Simulation summary

Calculations on Cu2CdGeS4 (copper cadmium germanium sulfide) (No. 39) with DFT-r2SCAN yield an electron effective mass of 0.13 electron masses.
With PBEsol+DMFT, we obtain for Ga1 Mn4 N2 Zn1 (No. 187) a largest lasting moment of a d shell in the paramagnet of 2.770 μB and a largest instantaneous moment of a d shell of 3.176 μB.
Calculations on a nanosheet of Sb1 Sc1 Se3 (+1.6% biaxial strain in its plane) with DFT-PBEsol (remark: without LO-TO splitting) yield a highest zone-center phonon of 265 cm⁻¹.
With DFT-r2SCAN, we obtain for S1 Se1 Sn1 (No. 127) (on the lattice of PbSeS) a mean distance to the nearest neighbour of 2.536 Å and a mean distance from the Sn site to its 8 nearest neighbours of 3.152 Å.
Calculations on Al5 Co2 Ni2 Ru1 (No. 99) with DFT-PBEsol yield a formation energy of -0.6 eV per atom.
With DFT (LDA), we obtain for S1 Te3 W1 Zr1 (No. 156) a volume of 23 Å³ per atom.
Calculations on Cu2 O5 Sr2 (No. 55) (-1.2% uniaxial strain along [100]) with DFT-r2SCAN yield a volume of 12 Å³ per atom.
With MACE-MPA-0 (machine-learned potential), we obtain for C5 Si3 Ta1 Ti1 (No. 156) a shear modulus (Hill average) of 86.35 GPa, a Young's modulus (Hill average) of 224.2 GPa, an elastic constant C11 of 323.1 GPa, an elastic constant C12 of 122.5 GPa, an elastic constant C13 of 103.6 GPa and an elastic constant C33 of 358.6 GPa.